Simulation summary

When Ta3Mo (Pmma) is calculated with DFT (PBEsol), the formation enthalpy is -0.10 eV/atom.

When a two-dimensional crystal of VTaCSe2 (P3m1) (layer number N = 1) is calculated with HSE06+D3(BJ) (remark: doubtful: it includes the strain energy of another functional's geometry), the formation enthalpy is -0.71 eV/atom.